- GaAlAsBi (I2_12_12_1), (001) in-plane biaxial strain of -1%: DFT-r2SCAN lattice constant a 5.957 Å, lattice constant b 5.963 Å, lattice constant c 12.04 Å, density 5.911 g/cm³, mean distance to the nearest neighbour 2.534 Å, shortest distance from Al to its first shell of neighbours 2.470 Å